crystal & space group & functional & result \\
\hline
monoclinic EuK₄Ge₂Se₆ & C2, monoclinic & r2SCAN+rVV10 & electrons per atom (filled shells, K 3p) 6.0; band centre from the valence band top (filled shells, K 3p) -15.05 eV; electrons per atom (filled shells, Eu 5d) 1.3; electrons per atom (filled shells, Eu 4f) 6.9; band centre from the valence band top (filled shells, Eu 4f) -0.05 eV; electrons per atom (filled shells, Ge 4s) 1.3 \\
monoclinic CuGaS₂O₈ & C2/m, monoclinic & DFT (r2SCAN) & electrons per atom (filled shells, S 3p) 1.2; band centre from the valence band top (filled shells, S 3p) -9.17 eV; electrons per atom (filled shells, O 2p) 4.7; band centre from the valence band top (filled shells, O 2p) -5.73 eV \\
TaCoNiPt & Pmmm & DFT (r2SCAN) & electrons per atom (filled shells, Pt 5d) 8.9; band centre from the Fermi level (filled shells, Pt 5d) -4.95 eV \\
tetragonal La₂MgCBi & P4/mmm, tetragonal & r2SCAN+rVV10 & electrons per atom (filled shells, La 5d) 2.1; electrons per atom (filled shells, La 4f) 0.2; band centre from the Fermi level (filled shells, La 4f) -1.74 eV; electrons per atom (filled shells, C 2p) 3.5; band centre from the Fermi level (filled shells, C 2p) -2.25 eV; electrons per atom (filled shells, Bi 6s) 1.6 \\
hexagonal RhNi₄Ti & P6/mmm, hexagonal & DFT (r2SCAN) & electrons per atom (filled shells, Ti 3d) 2.9; band centre from the Fermi level (filled shells, Ti 3d) -2.63 eV; electrons per atom (filled shells, Ni 3d) 8.8; band centre from the Fermi level (filled shells, Ni 3d) -2.06 eV; electrons per atom (filled shells, Rh 4d) 8.4; band centre from the Fermi level (filled shells, Rh 4d) -3.22 eV \\
ZnAlBS4 & I-4 & DFT (r2SCAN) & electrons per atom (filled shells, Zn 3d) 10; band centre from the valence band top (filled shells, Zn 3d) -6.09 eV; electrons per atom (filled shells, Al 3p) 1.6; electrons per atom (filled shells, B 2p) 2.3; electrons per atom (filled shells, S 3p) 4.7; band centre from the valence band top (filled shells, S 3p) -2.59 eV \\
tetragonal Ga₄Ir₅W & P4/mmm, tetragonal & DFT (r2SCAN) & electrons per atom (filled shells, W 5d) 4.8; band centre from the Fermi level (filled shells, W 5d) -3.50 eV; electrons per atom (filled shells, Ir 5d) 8.0; band centre from the Fermi level (filled shells, Ir 5d) -3.46 eV; electrons per atom (filled shells, Ga 4s) 1.0; band centre from the Fermi level (filled shells, Ga 4s) -8.51 eV \\
cubic InIrGd₄ & F4̄3m, cubic & DFT (r2SCAN) & electrons per atom (filled shells, Gd 5d) 2.1; band centre from the Fermi level (filled shells, Gd 5d) -1.70 eV; electrons per atom (filled shells, Gd 4f) 7.0; band centre from the Fermi level (filled shells, Gd 4f) -5.37 eV; electrons per atom (filled shells, Ir 5d) 8.0; band centre from the Fermi level (filled shells, Ir 5d) -2.74 eV \\
hexagonal Ga₂Ti₆As & P6̄2m, hexagonal & DFT (r2SCAN) & electrons per atom (filled shells, Ti 3d) 2.9; band centre from the Fermi level (filled shells, Ti 3d) -1.25 eV; electrons per atom (filled shells, Ga 4s) 1.2; band centre from the Fermi level (filled shells, Ga 4s) -6.62 eV; electrons per atom (filled shells, Ga 4p) 2.7; band centre from the Fermi level (filled shells, Ga 4p) -2.16 eV \\
RhPdCuGa & F-43m & DFT (r2SCAN) & electrons per atom (filled shells, Ga 4s) 1.2; band centre from the Fermi level (filled shells, Ga 4s) -7.18 eV; electrons per atom (filled shells, Ga 4p) 2.2; band centre from the Fermi level (filled shells, Ga 4p) -3.98 eV \\
orthorhombic RuNiFeNb & Pmmm, orthorhombic & DFT (r2SCAN) & electrons per atom (filled shells, Nb 4d) 4.3; band centre from the Fermi level (filled shells, Nb 4d) -3.10 eV; electrons per atom (filled shells, Fe 3d) 6.6; band centre from the Fermi level (filled shells, Fe 3d) -2.77 eV; electrons per atom (filled shells, Ni 3d) 8.8; band centre from the Fermi level (filled shells, Ni 3d) -2.05 eV \\
TiRu3P2 & Pmc21 & DFT (r2SCAN) & electrons per atom (filled shells, Ti 3d) 2.9; band centre from the Fermi level (filled shells, Ti 3d) -2.46 eV; electrons per atom (filled shells, Ru 4d) 7.2; band centre from the Fermi level (filled shells, Ru 4d) -3.10 eV; electrons per atom (filled shells, P 3p) 3.4; band centre from the Fermi level (filled shells, P 3p) -5.62 eV \\
trigonal Mn₂TlCs₃Br₈ & P3̄m1, trigonal & r2SCAN+U+rVV10 & electrons per atom (filled shells, Cs 5p) 6.0; band centre from the valence band top (filled shells, Cs 5p) -7.40 eV; electrons per atom (filled shells, Tl 6s) 1.9; band centre from the valence band top (filled shells, Tl 6s) -3.43 eV; electrons per atom (filled shells, Tl 6p) 0.9; electrons per atom (filled shells, Mn 3d) 5.2 \\
tetragonal InCu₄La₂Ge₃ & P4̄m2, tetragonal & DFT (r2SCAN) & electrons per atom (filled shells, Ge 4p) 3.2; band centre from the Fermi level (filled shells, Ge 4p) -2.86 eV \\
tetragonal Co₄LaGe₆ & I4̄2m, tetragonal & DFT (r2SCAN) & electrons per atom (filled shells, La 5d) 2.4; band centre from the Fermi level (filled shells, La 5d) -3.78 eV; electrons per atom (filled shells, La 4f) 0.2; band centre from the Fermi level (filled shells, La 4f) -2.18 eV; electrons per atom (filled shells, Co 3d) 8.0; band centre from the Fermi level (filled shells, Co 3d) -2.14 eV \\
tetragonal GaIn₃La₄ & P4/mmm, tetragonal & DFT (r2SCAN) & electrons per atom (filled shells, La 5d) 2.2; band centre from the Fermi level (filled shells, La 5d) -1.79 eV; electrons per atom (filled shells, La 4f) 0.1; band centre from the Fermi level (filled shells, La 4f) -1.01 eV; electrons per atom (filled shells, In 5s) 1.2; band centre from the Fermi level (filled shells, In 5s) -5.35 eV \\
trigonal ZnCo₂ScGe₂ & P3̄m1, trigonal & DFT (r2SCAN) & electrons per atom (filled shells, Ge 4s) 1.5; band centre from the Fermi level (filled shells, Ge 4s) -9.44 eV; electrons per atom (filled shells, Ge 4p) 3.3; band centre from the Fermi level (filled shells, Ge 4p) -3.74 eV \\
orthorhombic Ir₂Sm₃Si₂ & Cmcm, orthorhombic & DFT (r2SCAN) & electrons per atom (filled shells, Sm 5d) 2.2; band centre from the Fermi level (filled shells, Sm 5d) -2.31 eV; electrons per atom (filled shells, Ir 5d) 8.0; band centre from the Fermi level (filled shells, Ir 5d) -2.90 eV; electrons per atom (filled shells, Si 3p) 2.9; band centre from the Fermi level (filled shells, Si 3p) -3.28 eV \\
tetragonal Co₅Nb₄As₅ & I4̄, tetragonal & DFT (r2SCAN) & electrons per atom (filled shells, As 4p) 3.7; band centre from the valence band top (filled shells, As 4p) -3.74 eV \\
hexagonal AlTi₄GeC₂ & P6̄m2, hexagonal & DFT (r2SCAN) & electrons per atom (filled shells, Ge 4p) 2.9; band centre from the Fermi level (filled shells, Ge 4p) -3.26 eV; electrons per atom (filled shells, C 2p) 3.4; band centre from the Fermi level (filled shells, C 2p) -3.56 eV \\
triclinic Au₂Br₃Cl & P1̄, triclinic & r2SCAN+rVV10 & electrons per atom (filled shells, Au 5d) 9.4; band centre from the valence band top (filled shells, Au 5d) -3.52 eV; electrons per atom (filled shells, Br 4p) 5.2; band centre from the valence band top (filled shells, Br 4p) -3.01 eV; electrons per atom (filled shells, Cl 3p) 5.4; band centre from the valence band top (filled shells, Cl 3p) -2.64 eV \\
trigonal InPt₂S₃ & P3̄m1, trigonal & DFT (r2SCAN) & electrons per atom (filled shells, Pt 5d) 8.6; band centre from the Fermi level (filled shells, Pt 5d) -4.46 eV; electrons per atom (filled shells, In 5s) 1.6; band centre from the Fermi level (filled shells, In 5s) -4.93 eV; electrons per atom (filled shells, In 5p) 1.4; electrons per atom (filled shells, S 3p) 4.4 \\
hexagonal PtSr₂Si₃ & P6/mmm, hexagonal & DFT (r2SCAN) & electrons per atom (filled shells, Pt 5d) 9.2; band centre from the Fermi level (filled shells, Pt 5d) -3.42 eV; electrons per atom (filled shells, Si 3p) 3.3; band centre from the Fermi level (filled shells, Si 3p) -2.83 eV \\
rock salt YN & - & DFT (r2SCAN) & electrons per atom (filled shells, Y 4d) 1.4; band centre from the valence band top (filled shells, Y 4d) -1.95 eV; electrons per atom (filled shells, N 2p) 4.2; band centre from the valence band top (filled shells, N 2p) -1.77 eV \\
tetragonal Ni₉WSb₂ & P4/mmm, tetragonal & DFT (r2SCAN) & electrons per atom (filled shells, Sb 5p) 3.7; band centre from the Fermi level (filled shells, Sb 5p) -5.38 eV \\
orthorhombic Th₂CeN₄ & Pbam, orthorhombic & DFT (r2SCAN) & electrons per atom (filled shells, Th 5f) 0.6; band centre from the valence band top (filled shells, Th 5f) -1.57 eV; electrons per atom (filled shells, N 2p) 3.9; band centre from the valence band top (filled shells, N 2p) -1.81 eV \\
orthorhombic Mo₃Eu₂O₁₂ & Pba2, orthorhombic & DFT (r2SCAN) & electrons per atom (filled shells, Eu 5d) 1.1; band centre from the valence band top (filled shells, Eu 5d) -2.85 eV; electrons per atom (filled shells, Eu 4f) 6.1; band centre from the valence band top (filled shells, Eu 4f) -0.78 eV; electrons per atom (filled shells, Mo 4d) 3.4; band centre from the valence band top (filled shells, Mo 4d) -3.67 eV \\
NaBrO3 & P213 & DFT (r2SCAN) & electrons per atom (filled shells, Br 4p) 2.4; band centre from the valence band top (filled shells, Br 4p) -5.77 eV; electrons per atom (filled shells, O 2p) 4.8; band centre from the valence band top (filled shells, O 2p) -1.99 eV \\
orthorhombic SnAg₂Tl₂Te₄ & Fmm2, orthorhombic & r2SCAN+rVV10 & electrons per atom (filled shells, Tl 6s) 1.9; band centre from the valence band top (filled shells, Tl 6s) -5.08 eV; electrons per atom (filled shells, Tl 6p) 1.1; electrons per atom (filled shells, Ag 4d) 9.9; band centre from the valence band top (filled shells, Ag 4d) -4.12 eV; electrons per atom (filled shells, Sn 5s) 1.4 \\
MnWO4 & C2/c & r2SCAN+U & electrons per atom (filled shells, Mn 3d) 5.1; band centre from the valence band top (filled shells, Mn 3d) -2.89 eV; electrons per atom (filled shells, W 5d) 3.0; band centre from the valence band top (filled shells, W 5d) -5.50 eV; electrons per atom (filled shells, O 2p) 4.9; band centre from the valence band top (filled shells, O 2p) -4.01 eV \\
orthorhombic Sn₇Gd₃ & Cmmm, orthorhombic & DFT (r2SCAN) & electrons per atom (filled shells, Sn 5p) 2.5; band centre from the Fermi level (filled shells, Sn 5p) -2.78 eV \\
monoclinic NpLaSr₂O₆ & P2₁/c, monoclinic & r2SCAN+U & electrons per atom (filled shells, Np 5f) 3.6; band centre from the valence band top (filled shells, Np 5f) -1.64 eV; electrons per atom (filled shells, O 2p) 4.9; band centre from the valence band top (filled shells, O 2p) -2.83 eV \\